DFT (r2SCAN) gives the (010) facet of orthorhombic In<sub>2</sub>GaAsSb<sub>2</sub> (space group Imm2, No. 44) (5.7 Å slab) (remark: doubtful) a D(E) averaged from about 0.2 eV below to about 0.2 eV above E<sub>F</sub> of 0.572 states/eV per atom.
DFT-PBEsol predicts that the (010) facet of orthorhombic ordered WSi<sub>1.5</sub>Ge<sub>0.5</sub> (space group Amm2, No. 38) (9.1 Å slab) (remark: doubtful) has a D(E) averaged from about 0.2 eV below to about 0.2 eV above E<sub>F</sub> of 0.490 states/eV per atom.
DFT-PBEsol gives monoclinic TaWSi<sub>4</sub> (space group C2/m, No. 12) a D(E) averaged from about 0.2 eV below to about 0.2 eV above E<sub>F</sub> of 0.239 states/eV per atom.
DFT-PBE predicts that rhombohedral GeSb<sub>2</sub>Te<sub>4</sub> (space group R-3m, No. 166) (remark: doubtful) has a D(E) averaged from about 0.2 eV below to about 0.2 eV above E<sub>F</sub> of 0.351 states/eV per atom.
DFT-PBE gives the (110) facet of B33 ZrNi (9.3 Å slab) a D(E) averaged from about 0.2 eV below to about 0.2 eV above E<sub>F</sub> of 0.822 states/eV per atom.
DFT (LDA) gives orthorhombic ordered PtGe<sub>0.5</sub>Si<sub>0.5</sub> (space group Pmma, No. 51) a D(E) averaged from about 0.2 eV below to about 0.2 eV above E<sub>F</sub> of 0.181 states/eV per atom.
DFT-PBEsol gives the (100) facet of tetragonal SrCdSi<sub>3</sub> (space group I4mm, No. 107) (9.3 Å slab) (remark: doubtful) a D(E) averaged from about 0.2 eV below to about 0.2 eV above E<sub>F</sub> of 0.484 states/eV per atom.
DFT (LDA) gives HfSnSe4 (space group C2/m) a D(E) averaged from about 0.2 eV below to about 0.2 eV above E<sub>F</sub> of 0.256 states/eV per atom.